Simulation summary

Formula & System & Method & Remark & Axial hyperfine parameter b of ⁹¹Zr (defined by A∥ = a + 2b) [MHz] \\
\hline
baddeleyite (ZrO₂) & Os_Zr, charge 0, spin 1, about C1 symmetry, nucleus: Zr with 7 O at 2.05 to 2.26 Å, 3.19 Å from the atom with the most spin & HSE06 & hardly checked against measurements for such a metal; the isotropic part lacks core polarization & -0.80 \\